DFT results

According to r2SCAN meta-GGA, IrRhSrAs2 in I-4m2 has a magnetization M of 0.00 μ_B/atom.

At the r2SCAN+D4 level, AlHgCuBr6 in C2 shows a magnetization M of 0.00 μ_B/atom.

At the r2SCAN+rVV10 level, LiSc in Pm-3m shows a magnetization M of 0.00 μ_B/atom.

According to r2SCAN meta-GGA, NbLaRa2O6 in C2/m has a magnetization M of 0.00 μ_B/atom.

At the optB86b-vdW level, YAlSi in Cmcm shows a magnetization M of 0.00 μ_B/atom.

At the GGA-PBE level, HgBa7Te6 in C2/m shows a magnetization M of 0.10 μ_B/atom.

At the HSE06 hybrid DFT level, AgAsSe2 in R-3m shows a magnetization M of 0.00 μ_B/atom.

According to r2SCAN+rVV10, Ir2SrSi2 in I4/mmm has a magnetization M of 0.00 μ_B/atom.

According to r2SCAN+rVV10, Ti2CF2 in P-3m1 has a magnetization M of 0.00 μ_B/atom.

According to r2SCAN+rVV10, BiTlCs2Br6 in P2_1/c has a magnetization M of 0.00 μ_B/atom.

At the r2SCAN+rVV10 level, BiTlO2 in C2/c shows a magnetization M of 0.00 μ_B/atom.

According to r2SCAN+rVV10, Sr2Sb2O2S3 in C2/m has a magnetization M of 0.00 μ_B/atom.

According to r2SCAN+D4, Nb2OCl7 in Cm has a magnetization M of 0.00 μ_B/atom.

According to r2SCAN+U, MnCo2NiO6 in R3 has a magnetization M of 0.00 μ_B/atom.

At the r2SCAN meta-GGA level, Al2Tc2Ge in P-3m1 shows a magnetization M of 0.20 μ_B/atom.

At the r2SCAN+rVV10 level, SrLi2GeS4 in I-42m shows a magnetization M of 0.00 μ_B/atom.

At the r2SCAN meta-GGA level, Be3Li2Si in P6_3/mmc shows a magnetization M of 0.00 μ_B/atom.

According to GGA-PBEsol, PtCa2LiN2 in Pmmm has a magnetization M of 0.00 μ_B/atom.

At the r2SCAN meta-GGA level, Zn3Ag in P6_3/mmc shows a magnetization M of 0.00 μ_B/atom.

At the r2SCAN meta-GGA level, Al2IrMn in P4/mmm shows a magnetization M of 0.67 μ_B/atom.

According to r2SCAN+rVV10, PbSnCl2F2 in Pmn21 has a magnetization M of 0.00 μ_B/atom.

According to r2SCAN+rVV10, AsTeI in P-3m1 has a magnetization M of 0.00 μ_B/atom.

According to r2SCAN+rVV10, KPdBi in Cmcm has a magnetization M of 0.00 μ_B/atom.

At the r2SCAN meta-GGA level, In3CsO5 in P2/m shows a magnetization M of 0.00 μ_B/atom.